Calculated properties

r2SCAN meta-GGA predicts that orthorhombic MgZn<sub>2</sub>S<sub>2</sub>Te(100) (Imm2, #44) (film 8.0 angstroms in thickness) has a theoretical minimum direct energy gap of 2.241 eV.
r2SCAN meta-GGA predicts that hexagonal cesium magnesium iodide(10-10) (P6<sub>3</sub>/mmc, #194) (film 7.0 angstroms in thickness) has a theoretical minimum direct energy gap of 4.254 eV. In the lab, bulk CsMgI3 (CsNiCl3 type, P63/mmc) shows a band gap of 4.8 eV (approximate value).
TASK gives orthorhombic Ca<sub>2</sub>CdAsSb(100) (Cmc2<sub>1</sub>, #36) (film 8.8 angstroms in thickness) a theoretical minimum direct energy gap of 1.652 eV.
HSEsol predicts that tetragonal ScGeTaO<sub>6</sub> (P4<sub>2</sub>nm, #102) has a theoretical minimum direct energy gap of 3.991 eV.